At the r²SCAN level, Al20V2Lu in Fd-3m shows an elastic constant (C11) of 178 GPa, an elastic constant (C12) of 64.1 GPa and an elastic constant (C44) of 70.5 GPa.
At the r2SCAN+SOC level, NH4CdBr3 in Pnma shows a valence spin splitting of 0.00 meV, a valence spin splitting coefficient α of 0.00 eV Å, a conduction spin splitting of 0.00 meV and a conduction spin splitting coefficient α of 0.00 eV Å.
At the r2SCAN+SOC level, HfLa2N2S2 in I4/mmm shows a valence spin splitting of 0.00 meV, a valence spin splitting coefficient α of 0.00 eV Å, a conduction spin splitting of 0.00 meV and a conduction spin splitting coefficient α of 0.00 eV Å.
At the r²SCAN level, Ra2Sn in Fm-3m shows a mean Bader basin volume (Ra) of 43.6 Å³ and a mean Bader basin volume (Sn) of 74.1 Å³.
At the r²SCAN level, Zn4Ag4Mg in I4/mmm shows a mean Bader basin volume (Mg) of 5.8 Å³, a mean Bader basin volume (Ag) of 19.6 Å³ and a mean Bader basin volume (Zn) of 14.8 Å³.
At the r²SCAN level, ZnKBP2O8 in C2/c shows a nearest neighbours (B–O) of 1.45 Å, a nearest neighbours (P–O) of 1.51 Å, a nearest neighbours (Zn–O) of 1.92 Å and a nearest neighbours (K–O) of 2.76 Å.
According to r²SCAN, CdNa6F12 in R-3 has a mean Bader charge (Na) of 0.91 e, a mean Bader charge (Cd) of 1.63 e and a mean Bader charge (F) of -0.59 e.
According to r2SCAN shifted to the HSE06 gap, TlKH2Cl4 in I422 has a refractive index at 589 nm (across c) of 1.85 and a refractive index at 589 nm (along c) of 1.75.
According to r²SCAN, Sc7Cl12 in R3 has an electron mass (in the ab plane) of 8.2 m_e and an electron mass (along c) of 11 m_e.
At the HSE06 level, SrTe3 in P-421m shows a calculated band gap of 1.22 eV.
According to r²SCAN, Fe5Ni2Pt in I4/mmm (remark: metallic, and in good metals electrons carry most of the heat) has a bulk over shear modulus of 5.14, a longitudinal sound speed of 4.88 km/s, a transverse sound speed of 1.92 km/s, a mean sound speed of 2.18 km/s, a Debye temperature of 282 K and a minimum lattice thermal conductivity of 0.92 W/(m K).
At the r2SCAN+rVV10 level, SnAuAgBaSe4 in C2 shows an electron density of states mass of 0.38 m_e, an effective density of conduction states at 300 K of 5.9e+18 per cm³, a distance to the next conduction band of 1.40 eV, a hole mass of 0.38 m_e, a hole density of states mass of 0.43 m_e and an effective density of valence states at 300 K of 7e+18 per cm³.